Computed values

compound  symmetry  system  functional  transition level above valence band (+1/-1) [eV]  transition level below conduction band (+1/-1) [eV]
BaGa2As2  P21/c  interstitial H  HSE  0.91  0.82